Simulation summary

| Crystal | Symmetry | Case | Functional | Remark | Result |
|---|---|---|---|---|---|
| cubic NaLiSe | No. 216 | (110)-oriented surface, 4.6 Å thin film | DFT-PBE | doubtful: the cells may differ in a second way, such as a distortion that only some of them made, so their differences needn't come from the stated change | theoretical smallest valence-to-conduction band gap at the same k-point 2.426 eV |
| SrFI | P4/nmm | - | r2SCAN+D4+SOC | - | mh* (harmonic average over directions) 0.877 m0 |
| Sc2InGaAl2N6 | Amm2 | - | DFT (LDA) | - | electron band mass 0.28 m0 |
| orthorhombic Ru₃Al | No. 71 | - | DFT-PBEsol | - | D(E) averaged from about 0.2 eV below to about 0.2 eV above EF 0.910 states/eV per atom; average electron speed at the Fermi level 3.220 10⁵ m/s |